First-principles data

## wurtzite GaN with Y on 8.33% of the cation sites, (0001) film at -2% biaxial strain, one quasi-random Ga44Y4N48 cell
LDA results
remark: not checked against measurements
v_L along c at constant D: 7.76 km/s

## isolated neutral F–K atom pair, lowest-energy state found, with respect to the isolated atoms
scalar-relativistic PBE0 results
remark: not checked against measurements
energy relative to the separated atoms at R = 1.5 Å: 0.392 eV
energy relative to the separated atoms at R = 1.6 Å: -1.683 eV
energy relative to the separated atoms at R = 1.8 Å: -3.965 eV

## Ru(0001) (clean surface), C atom (in CH3; bonded to 3 H, and to 3 Ru of the surface; one of 2 alike) of reacted GaMe3 (split into CH3Ga (on Ru) and 2 × CH3 (on Ru)), θ = 0.99 nm⁻²
r2SCAN on r2SCAN+rVV10 geometries results
remark: other products may be lower
net Bader charge of the carbon atom in the ground state: -0.45 e
Bader charge of C with the core hole (hole charge included): -1.19 e
change in adsorbate Bader electron population from the ground state to the core-hole state (overestimates electron transfer): 0.71

## Sn at the Σ13 (510)[001] symmetric tilt grain boundary in bcc Mo, substituting for Mo 3.0 Å from the boundary plane, one solute atom per 0.76 nm²
r²SCAN results
remark: this method missed its lab check
segregation energy ΔE_seg from a bulk Mo substitutional site (negative if bound): 0.10 eV

## single CO molecule on a free-standing nanoporous h-BN monolayer (one N and its three nearest neighbours removed, 6 pore-edge atoms substituted by O), at the TS for diffusion through the layer
r2SCAN+rVV10 results
O-C bond length in the molecule: 1.132 Å
average in-plane displacement of the opening's nearest atoms away from the guest: 0.03 Å
max. atomic displacement (sheet): 0.11 Å
substrate deformation energy: 0.05 eV
M_tot (spin): 0.00 μB

## gaseous SbOCl2, name: dichlorooxoantimony
ωB97M-V//ωB97X-D3(BJ) results
O 2p weight in the excess-electron MO of the relaxed anion: 64 %
Cl 3p weight in the excess-electron MO of the relaxed anion: 16 %
Sb 5s weight in the excess-electron MO of the relaxed anion: 10 %
Sb 5p weight in the excess-electron MO of the relaxed anion: 7 %
root-mean-square radius of the excess electron's orbital at the optimized anion geometry: 1.9 Å

## CH2CCC(a) → CH2C(a) + C2(a), NiSi(111), Ni/Si termination
optB88-vdW//rev-vdW-DF2 results
remark: not checked against measurements
reaction energy relative to isolated adsorbed species, without coadsorbate interactions: 0.49 eV

## cubic yttria, interstitial H (H_i), charge state +1, C1 symmetry
RPBE at r2SCAN's lattice results
d(H–O) at the defect: 0.999 Å
d(H···O) from the defect H to the closest acceptor it faces: 1.857 Å